Calculated properties

We ran DFT-r2SCAN on Sn on Ga's site in zinc-blende GaP (F-43m) (remark: this charge state isn't settled) and found that its shortest Sn–P bond length, q = 0 is 2.52 Å and its magnitude of the Sn displacement from its lattice site for defect charge 0 is 0.21 Å.
When tin replacing aluminum in zinc-blende aluminum phosphide (F-43m, no. 216) is calculated with DFT-HSE06, the shortest Sn–P bond length, q = +1 is 2.48 Å and the magnitude of the Sn displacement from its lattice site for defect charge +1 is 0.03 Å.